DFT results

crystal, case, method, remark, result
bare Ru(0001), "bis(ethylcyclopentadienyl)ruthenium adsorbed on a full inhibitor layer of butanal (bound by butanal → C4H7O* + ½ H2; 3.8 per nm²), 1.57 nm² cell, gas at 10 Pa", transition-state theory on r²SCAN+rVV10, not checked against measurements; with estimated vibrations, "log10 of the equilibrium site occupancy (fraction of sites) by the intact molecule at 250 °C, neglecting reactions -7.3"
gas-phase dissociative electron attachment e⁻ + AlBr3(OMe2) → AlBr3⁻ + Me2O, -, B2GP-PLYP-D3(BJ)//ωB97X-D3(BJ), not checked against measurements, reaction threshold energy from thermochemistry at 0 K -0.12 eV